La4Ir11(10-11) surface (P-3m1) was studied in r2SCAN+rVV10, where its surface formation energy equals 2.12 J/m2.
Within r2SCAN, the (110) surface of Co3WN4 (Pmn21) is found to have a surface formation energy of 1.20 J/m2.